We ran r2SCAN on r2SCAN+rVV10 geometries on a surface Rh atom (bonded to 9 Rh, and to Si of the adsorbate; 0.1 Å above the adsorbate-free surface's top heavy atom) beside reacted SiMe2Cl2 (split into C2H6ClSi (on Rh) and Cl (on Rh)) on bare Rh(111) surface (coverage 1.01 per nm²) (remark: other products may be lower) and found that its atoms-in-molecules (AIM) charge on Rh in the ground state is -0.52 e and its Bader charge of Rh with the core hole (hole charge included) is -0.56 e.
We ran r²SCAN on Rh on Ir's site at the top of the slip by 1/6[11-2] on (111) in Ir in Fm-3m and found that its Bader charge of Rh at the site nearest the fault plane is 0.12 e, its dNN(Rh), site closest to fault plane is 2.692 Å, its Bader charge on Rh in the bulk-like region far from the fault is 0.13 e, its nearest-neighbor distance of Rh far from the fault is 2.72 Å and its ΔV_rel at a site remote from the fault plane is -0.5 Å3.
We ran r²SCAN on an excess Rh atom in non-crystalline Si3N4 (charge -1, mean over cells' lowest sites) (remark: a learned potential made the glass; the guest binds to a flaw of the glass in some cells) and found that its net Bader charge of Rh is -0.65 e and its total magnetisation is 0 μB.
When one Rh adatom on free-standing monolayer 1H-MoS2 with two S vacancies, one per face at the closest possible separation, under 2% biaxial tensile strain (where it lands) is calculated with r2SCAN+rVV10, the net Bader charge of Rh is -0.17 e, the Rh magnetic moment (Hirshfeld) is 0.79 μB, the total magnetisation is 1 μB and the distance of closest approach between Rh and Mo atoms is 2.55 Å.